DFT results

The (100) surface of Hf8Si [I4/mmm] (13.9 Å film) was studied in DFT-HSE06, where its workfunction equals 3.61 eV. Within OFR2, a sheet of PtPdSe4 [C2/m] (2 layers) is found to have an average DOS within approximately ±0.2 eV of the Fermi level of 0.222 states/eV per atom. Within SevenNet-0 (machine-learned potential), RuTlF6 [R-3m] is found to have a lowest zone-center optical phonon frequency (negative if imaginary) of -54.73 cm⁻¹. In the lab, Cu0.2Au0.8 (alloy) shows a mean surface energy of 1.14 J/m² (1123 K). Within PET-MAD-S 1.6 (machine-learned potential), the (101) facet of Au4Cu [I4/mmm] (film thickness 11.3 Å) is found to have a surface energy γ of 1.16 J m⁻². Within DFT (LDA), a neutral N interstitial in Ti8N3O [C2/m] (36-atom cell, from the pure elements) (remark: doubtful: it includes the strain energy of another functional's geometry) is found to have a defect formation enthalpy ΔH_f of -4.79 eV. Sb_Sn (next to 4 Ge) in Sn2Ge9Si [Cm] (1 out of 4) was studied in DFT (LDA) (remark: doubtful: it includes the strain energy of another functional's geometry), where its ΔE_sub equals 0.52 eV. V_Ag[0] (next to 9 Ag and 5 Ti) in Ti3Ag4 [I4/mmm] (35-site supercell) was studied in PBEsol+DMFT, where its largest lasting magnetic moment of any d shell in the paramagnetic regime equals 0.680 Bohr magnetons and its maximum equal-time d-shell moment equals 1.797 Bohr magnetons. The (001) facet of Zr2N2O [C2/m] (film thickness 12.2 Å) was studied in r2SCAN+D3(BJ)-ATM, where its E_vac − E_CBM equals 3.27 eV. Within DFT-r2SCAN, Mn2CrCGe [I4/mcm] is found to have a theoretical energy gap of 0.00 eV. When ZnS0.5Te0.5 (alloy) is measured, the band gap is 2.36 eV. Zn2STe [P3m1] was studied in PBE0-1/3, where its theoretical maximum bandgap in the neighbourhood of the Fermi energy equals 2.487 eV and its theoretical energy of the lowest unoccupied state relative to the highest occupied state equals 2.487 eV. Sc_Sn (10-fold site) in Pt2Sn3 [P63/mmc] (doped with 16.7% scandium) was studied in DFT-r2SCAN, where its average DOS within approximately ±0.4 eV of the Fermi level equals 0.279 states/eV per atom. Within DFT-PBEsol, the (110) facet of Nb8Ir [I4/mmm] (film thickness 20.5 Å) is found to have a surface energy γ of 2.64 J m⁻². Within DFT-r2SCAN, the (10-11) facet of Ir3Sn4 [R-3m] (film thickness 10.7 Å) is found to have a surface energy γ of 1.10 J m⁻². Within DFT-HSE06, the (11-20) facet of BeZn4S3Te2 [R3m] (film thickness 5.9 Å) is found to have an E_vac − E_CBM of 3.46 eV. Bi substituting for W (site 1 of 2) in TaW2MoP4 [P3m1] (1 in 8) was studied in PET-MAD-S 1.6 (machine-learned potential), where its ΔE_sub equals 4.71 eV. Within TM, BaPdP [I41md] is found to have an average DOS within approximately ±0.2 eV of the Fermi level of 0.590 states/eV per atom. Within DFT (LDA), Bi_Ge (next to 1 Ge and 3 Sn) in Sn5Ge5Si2 [Pm] (1 out of 10) (remark: doubtful: it includes the strain energy of another functional's geometry) is found to have a ΔE_sub of 0.76 eV. Rb2ZrClBr5 [I4mm] was studied in DFT-HSE06, where its theoretical maximum bandgap in the neighbourhood of the Fermi energy equals 3.835 eV and its theoretical energy of the lowest unoccupied state relative to the highest occupied state equals 3.835 eV. Within GW (G₀W₀@r2SCAN), Sb2Se2Te [R-3m] is found to have a theoretical maximum bandgap in the neighbourhood of the Fermi energy of 0.448 eV and a theoretical energy of the lowest unoccupied state relative to the highest occupied state of 0.448 eV. Br_Te (site 3 of 4) in Mg3Zn5Se4Te4 [Pm] (1 out of 8) was studied in MACE-MPA-0+D3(BJ) (machine-learned potential), where its ΔE_sub equals -0.60 eV. HfSbTe [Immm] was studied in DFT-HSE06, where its theoretical energy gap equals 0.00 eV. Al_Ga (site 3 of 3) in InGaP2 [P-4m2] (1 out of 8) was studied in DFT (LDA) (remark: doubtful: it includes the strain energy of another functional's geometry), where its ΔE_sub equals -0.42 eV. Within DFT (LDA), Cs4Sn2Br3ClI4 [C2/m] is found to have a cell volume per atom of 41.2 Å³/atom. Within DFT-HSE06, Mn_Mg in magnesium methanide [Fm-3m] (1 out of 32) is found to have a theoretical maximum bandgap in the neighbourhood of the Fermi energy of 1.169 eV, a theoretical energy of the lowest unoccupied state relative to the highest occupied state of 1.169 eV, a total spin magnetic moment of the cell of 5 Bohr magnetons and a largest atomic spin magnetic moment of 4.272 Bohr magnetons.